Simulation summary

| formula | space group | case | functional | strain energy Es [meV/atom] | uniaxial normal stress (compression negative) [GPa] |
|---|---|---|---|---|---|
| sulphur (S) | P3221, No. 154 | uniaxial strain ∥ [1-100]: -1.5% | PBE+D3(BJ) | 0.302 | -0.133 |
| GeSi2N4 | Pm, No. 6 | uniaxial strain ∥ [010]: +1.5% | GFN1-xTB (tight binding) | 2.405 | 4.393 |